First-principles data

crystal	space group	case	method	remark	result
InAs (F-43m) with 6.25% of the As atoms replaced by Ge (1.1×10²¹ cm⁻³)	-	periodic array of neutral dopants, at the undoped r2SCAN+rVV10 lattice, no spin-orbit coupling	LAK on r²SCAN geometries	not checked against measurements	Fermi velocity relative to that of the undoped band, corrected for supercell zone folding 1.04; Fermi-surface spectral weight of the unfolded band 72 %; Ge band character at EF 14 %; site-projected band weight at the Fermi surface (replaced atom, before doping) 4.5 %
interstitial O at the coherent interface of C54 TiSi2(001) with O-terminated α-quartz SiO2(0001)	-	one solute atom per 0.59 nm², matched at 1:1 surface cells, rotated by 0.1°, SiO2 strained by -2.9% and -3.4%, with a the shortest axis and c the longest	DFT-PBEsol	the same calculation in r2SCAN missed its lab check; an idealized interface, with no sites tried inside the SiO2; the fracture surfaces are metastable; the conductor would break within itself first; the bare oxygen-rich face may have a lower form	Rice-Wang ΔW_sep per solute, solute retained on the cleaved TiSi2 surface (< 0 embrittling) -1.08 eV
wurtzite CdSe	P63mc	Cu on Cd's site	hybrid DFT (HSE06)	this method missed its lab check on levels	ZPL of the conduction-band-to-defect transition (initial charge state 0) 0.93 eV; reorganization energy for electron capture by the q = 0 defect 0.20 eV; mean phonon energy of the q → q − 1 electron-capture transition with q = 0 20 meV; Huang–Rhys factor S (lower bound, electron capture, q = 0) 10.0; configuration-coordinate crossing-point barrier for electron capture by the 0 charge state 0.70 eV; PL peak position for radiative electron capture by the 0 charge state 0.74 eV
Ir	Fm-3m	random distribution of interstitial carbon, 12.0 per 100 lattice sites	LDA on PBEsol geometries	-	electronic density of states at the Fermi energy, N(EF) 1.0 states/(eV atom)
V_O defect in the interface region of a-SiO2 on a-InGaZnO4	-	0.1 Å into the amorphous SiO2 from interface 2, at a site bonded to 2 In + 1 Si	hybrid DFT (HSE06)	one site in one model; a nearby site is lower; a lower state of another sort isn't counted; this method missed its lab check; includes rebonding	ΔQ (+2/0) 21.3 amu^½ Å
In-for-Ga substitution at the (10-10) 180° domain wall of wurtzite-structure GaN	-	the zigzag inversion boundary IDB*, charge 0, one defect per 99 Å² of wall	LDA on r²SCAN+rVV10 geometries	not checked against measurements	E_bind (defect–wall, positive when attractive) 0.007 eV; absolute difference in defect energy between the two domains 0.000 eV
surface-hydroxylated m-HfO2(-111) (2.3 OH_t and 2.3 OH_br per nm²)	-	I atom (bonded to Hf of the surface; accepting an H bond from O) of reacted HfI4 (split into HfI3 (on Hf and O) and I (on Hf)), coverage 0.76 per nm²	r²SCAN+rVV10	other products may be lower	length of the I-Hf bond to the substrate 2.95 Å; length of the hydrogen bond accepted from oxygen, measured between H and the acceptor 2.29 Å; height above the topmost non-hydrogen atom of the adsorbate-free surface 1.4 Å
Si dangling bond backed by two C and one N near the nitrided SiO2/4H-SiC(11-20) interface	-	0.6 Å into the 4H-SiC from interface 1, total charge 0, reaction: Si-H + H′2 → Si-H′ + HH′	HISS + transition-state theory with a kT/h prefactor	one path at one site in one model; an end point may not be fully relaxed; the path dips below its start; the same calculation in HSE06 missed its lab check	log10(k_forward [s⁻¹]), ZPE included, at 125 °C -15.9; log10(k_forward [s⁻¹]), ZPE included, at 400 °C -3.9
neutral Rh atom interacting with a neutral Pb atom in vacuum	-	lowest electronic state found, spin-unrestricted	scalar-relativistic r²SCAN	-	2M_S at R = 0.4 Å 1; 2M_S at R = 0.45 Å 1; 2M_S at R = 0.6 Å 1; 2M_S at R = 0.7 Å 1; 2M_S at R = 0.8 Å 1; 2M_S at R = 0.9 Å 1
LuRuB2	Pnma	r2SCAN structure, axes b < a < c	LAK + Boltzmann transport with a constant mean free path	not checked against measurements	orbital MR (B ⊥ I, Bλ = 100 T nm, three-axis average) 2.2 %; orbital MR (B ⊥ I, Bλ = 1000 T nm, three-axis average) 61 %; relative resistivity change from orbital motion in a longitudinal magnetic field, averaged over three axes at Bℓ = 100 T nm 1.1 %; relative resistivity change from orbital motion in a longitudinal magnetic field, averaged over three axes at Bℓ = 1000 T nm 18 %
reaction Al(N(CH3)2)(C2H5)* → Al(N(CH3)2)* + C2H5* on Al-terminated γ-TiAl(110)	-	-	rev-vdW-DF2	-	Al–C distance in the transition state, breaking bond 2.83 Å; TS imaginary mode frequency with a frozen slab (absolute value) 32 1/cm; q_Bader(ads) at the TS -0.91 e; E_ZPE(TS) − E_ZPE(IS) -0.05 eV
Al2O3	-	struck O lattice atom, corundum structure, bonded to 4 Al, 190-atom cell at 0 K, kicked along [-0.23 1 -0.77 0.51], 55° from pointing at a bonded neighbour, on a line that passes 0.7 Å from the O atom 2.6 Å ahead	r²SCAN molecular dynamics	this method missed its lab check in oxides; from the kinematics of one head-on collision with a free atom	threshold H ion energy for any lasting displacement damage 168 eV; threshold He ion energy for any lasting displacement damage 58.4 eV; threshold B ion energy for any lasting displacement damage 38.9 eV; threshold F ion energy for any lasting displacement damage 37.7 eV; threshold Ar ion energy for any lasting displacement damage 45.8 eV; threshold As ion energy for any lasting displacement damage 64.5 eV
an isolated pair of neutral Rb and Y atoms	-	lowest electronic state found, relative to the separate atoms	scalar-relativistic r²SCAN	not checked against measurements	pair interaction energy at an interatomic distance of 0.7 Å 718.7 eV; pair interaction energy at an interatomic distance of 0.8 Å 456.3 eV; pair interaction energy at an interatomic distance of 0.9 Å 301.7 eV; pair interaction energy at an interatomic distance of 1 Å 203.3 eV; pair interaction energy at an interatomic distance of 1.1 Å 139.6 eV; pair interaction energy at an interatomic distance of 1.2 Å 96.71 eV
Si	-	substitutional zinc neighboring substitutional antimony, charge 0, spin 1/2, about Cs symmetry, nucleus: Si with 4 Si at 2.35 to 2.36 Å, 3.79 Å from the atom with the most spin, mean of 2 alike, the higher in isotropic coupling's size of 2 such	hybrid DFT (HSE06)	probably depends on the cell's size	local spin population from Voronoi analysis 0.018 electrons; s-projected spin magnetization within the atom's PAW sphere 0.001 electrons; PAW-sphere p spin population of the atom 0.009 electrons; d-projected spin magnetization within the atom's PAW sphere 0.001 electrons
reaction Al(N(CH3)2)2(EtCp)* → Al(N(CH3)2)(EtCp)* + N(CH3)2* on Al/Co-terminated CoAl(110)	-	-	r²SCAN+rVV10//rev-vdW-DF2	the same calculation in rev-vdW-DF2 missed its lab check; the slab's lower magnetic state isn't used	barrier height from the adsorbed reactant to the transition state 0.97 eV; TS energy vs. gas-phase reactant -2.93 eV
amorphous 5:1:3 indium-gallium-zinc oxide	-	O atom (bonded to 2 In and 2 Zn; to 3 In and 2 Zn without the defect; 3.24 Å from the defect) at an O vacancy (charge +2; the missing O was bonded to 1 In, 1 Ga and 2 Zn; nearest metals Zn at 2.0 Å, Zn at 2.3 Å, In at 2.6 Å, Ga at 2.9 Å and Ga at 3.2 Å)	DFT (r2SCAN)	such values missed their lab check; a learned potential made the glass; includes a lasting rearrangement of the glass	C_Q(¹⁷O) 1.88 MHz; quadrupolar asymmetry parameter ηQ 0.33
amorphous HfO2 on an amorphous SiO2 substrate	-	Si atom (bonded to 3 O at 1.54 to 1.56 Å; 2.2 Å from the defect's centre; 3.6 Å into the amorphous SiO2 from the interface) at an O vacancy (charge +2; 3.1 Å into the amorphous SiO2 from the interface) in a stack	r²SCAN ΔSCF on HSE06 geometries	atoms' shifts narrowly missed their lab check; one small model of the interface; includes a wider rearrangement of the stack; a final state kept from drawing electrons into an empty level; the frozen core made Si's shifts 12% too large in test molecules; not converged with the cell's size	ΔBE (Si 2p, same atom, with defect minus without) 1.88 eV
LaRuSi	P4/nmm	r2SCAN structure	DFT (r2SCAN)	-	ρ₀λ product along a (constant mean free path approximation) 17.6 ×10⁻¹⁶ Ω m²; c-axis ρ₀λ figure of merit in the constant-mean-free-path approximation 12.5 ×10⁻¹⁶ Ω m²; ρ×λ figure of merit (constant mean free path, from the isotropic average of the conductivity tensor) 15.5 ×10⁻¹⁶ Ω m²
silicon oxycarbide (amorphous, 9 at% C, 0 at% H, model formula Si42C10O64)	-	one Ar atom, at one cell's bottleneck, in a ring of 9 Si and 9 O atoms, centred 2.46 Å from the nearest atom of the undisturbed glass, closest contact Ar to O 2.61 Å	rev-vdW-DF2 on r²SCAN+rVV10 geometries	not checked against measurements; the glass is a bond-switching model	percolation barrier for permeation through the glass, measured from the free gas 0.68 eV; bottleneck energy of the easiest diffusion path through the glass, relative to the most stable site 0.95 eV
gas-phase reaction SiH2I2 → SiHI + HI	-	-	optB88-vdW//PBE0-D3(BJ)	the same calculation in ωB97M-V missed its lab check on main-group barriers; the saddle lies below the separated products	activation enthalpy at 298 K (one step) 221.1 kJ/mol
an isolated pair of neutral Li and Sc atoms	-	lowest electronic state found, relative to the separate atoms	scalar-relativistic LDA	not checked against measurements	pair interaction energy at an interatomic distance of 2.2 Å -0.633 eV; pair interaction energy at an interatomic distance of 2.4 Å -0.827 eV
CaTiO3 in its perovskite form	-	(111) film at 0% biaxial strain, space group Pnma	r²SCAN+rVV10	not checked against measurements; its symmetry isn't settled	effective CN of Ti atoms 6; maximum Ti displacement from the ideal position 0.00 Å; maximum O displacement from the ideal position 0.43 Å
step MoF6* + H* → MoF5* + HF* on Mo5Si3(110) with Si termination	-	-	rev-vdW-DF2	a much lower path may exist; DFT didn't follow the whole path	Mo–F distance in the transition state, breaking bond 2.06 Å; forming F-H bond distance at the TS 1.27 Å; TS imaginary mode frequency with a frozen slab (absolute value) 963 1/cm; q_Bader(ads) at the TS -1.59 e; E_ZPE(TS) − E_ZPE(IS) -0.08 eV
the gas-phase dissociative electron attachment e⁻ + H2NO → NH2⁻ + O	-	-	PBE0-D3(BJ)//ωB97X-D3(BJ)	not checked against measurements	Eth (thermochemical, 0 K) 3.42 eV
wurtzite GaN with 50% Sc on the cation sublattice	-	stress-free, one quasi-random Ga24Sc24N48 cell	r²SCAN+rVV10	-	mass density ρ 4.690 g/cm³; effective polar phonon frequency (⊥ c) 536 1/cm; effective polar phonon frequency (∥ c) 423 1/cm
a-Si3N4 with 4.3 NH2 and 4.3 NH groups per nm² after chemisorption of Mo(cht)(CO)3 as Mo(cht)(CO)2* with loss of CO	-	reaction Mo(cht)(CO)2* + H2 → MoH(cht)(CO)2* + H* (with that H on an atom that held the fragment), 1.16 nm² cell	r²SCAN+rVV10	not checked against measurements; a lower path may exist; its edge-sharing tetrahedra may be unusually reactive; one patch of a glass that a learned potential made; the adsorbed and transition states count from slightly different forms of the surface; the reference surface relaxed to a lower form; the slab has a lower form	reaction barrier from the adsorbed state 1.03 eV
AlN(10-10), initially unterminated, after 3.2 N/nm² were exchanged for 3 Cl each	-	reaction N(surface) + 3/2 Cl2(g) → 3 Cl(surface) + 1/2 N2(g), 0.93 nm² cell	RPBE//r²SCAN+rVV10	not checked against measurements	mean differential reaction energy over the range from zero to this coverage -4.96 eV
InGaZnO4 (amorphous, bare surface)	-	surface O atom (bonded to Ga, and to Si of the adsorbate; 0.2 Å below the adsorbate-free surface's top heavy atom) beside reacted SiH3(NiPr2) (split into C6H16NSi (on Ga and O) and H (on Zn)), coverage 0.86 per nm²	r²SCAN+rVV10	one small patch, and a learned potential made the glass; other products may be lower	bonded O–Ga distance 1.81 Å; surface–adsorbate O–Si bond length 1.60 Å
the gas-phase dissociation chd → C6H7 (SMILES [CH]1C=CC=CC1) + H	-	parent molecule: 1,3-cyclohexadiene	r²SCAN-D4//ωB97X-D3(BJ)	not checked against measurements	bond dissociation energy (BDE) at 0 K 2.86 eV
bare W(110)	-	tetrakis(ethylmethylamido)hafnium adsorbed on a full inhibitor layer of butanethiol (bound by BuSH → C4H9* + S* + ½ H2; 2.7 per nm²), 1.48 nm² cell, gas at 10 Pa	transition-state theory on optB88-vdW//r²SCAN+rVV10	not checked against measurements; its electronic state is in doubt; with estimated vibrations	common logarithm of the fraction of sites occupied by the intact molecule at equilibrium at 250 °C, disregarding reactions -4.4
neutral Sb atom interacting with a neutral Au atom in vacuum	-	lowest electronic state found, classical scattering by the repulsive part of the potential, by centre-of-mass energy	scalar-relativistic ωB97M-V	not checked against measurements	transport cross section at 100 eV 5.78 Å²; transport cross section at 300 eV 3.85 Å²; transport cross section at 1000 eV 2.22 Å²; transport cross section at 3000 eV 1.25 Å²
gas-phase silylation TiCpCl3 + SiH4 → Ti(SiH3)CpCl2 + HCl	-	-	r²SCAN-D4//ωB97X-D3(BJ)	not checked against measurements	enthalpy barrier at 298 K with respect to the free reactants on the singlet potential energy surface 182.0 kJ/mol